Simulation summary

hybrid DFT (HSE06) run on triclinic InAl₂GaAsPSb₂ [P1], 1 + 1 superlattice finished: heat of formation = -0.37 eV per atom
PET-OMat-S (machine-learned potential) run on tetragonal MgZnC [P4/nmm], 3 + 3 superlattice finished: heat of formation = 0.45 eV per atom
LAK run on rhombohedral perovskite cesium germanium triiodide (remark: doubtful: it includes the strain energy of another functional's geometry) finished: heat of formation = -1.05 eV per atom
rVV10 run on orthorhombic ScCoBC [Pmm2], 1 + 1 superlattice (remark: doubtful: it includes the strain energy of another functional's geometry) finished: heat of formation = -0.31 eV per atom
LAK run on rhombohedral Hg₄SrBi₂ [R3̄m] (remark: doubtful: it includes the strain energy of another functional's geometry) finished: heat of formation = -0.01 eV per atom
BLYP run on Ca2MgBeSb2H2 [P3m1], 2 + 2 superlattice (remark: doubtful: it includes the strain energy of another functional's geometry) finished: heat of formation = -0.57 eV per atom
DFT (r2SCAN) run on Ti2HfTaC2N2 [C2/m], 2 + 2 superlattice finished: heat of formation = -1.39 eV per atom
optB86b-vdW run on CoN [F-43m] (remark: doubtful: it includes the strain energy of another functional's geometry) finished: heat of formation = -0.06 eV per atom